Simulation summary

compound & case & functional & remark & NQCC C_Q for ¹⁷O [MHz] & EFG tensor asymmetry \\
\hline
low-density a-InGaZnO₄ (ρ = 5.53 g/cm³) & O atom (bonded to 1 In and 2 Ga; 2.98 Å from the defect) at interstitial H (charge -1; as H on metal; nearest metals In at 1.7 Å, Zn at 2.7 Å, In at 2.7 Å, Zn at 3.9 Å and Ga at 3.9 Å) & r²SCAN & such values missed their lab check; a learned potential made the glass; usually not the lowest form at this charge; includes a lasting rearrangement of the glass & 6.53 & 0.39 \\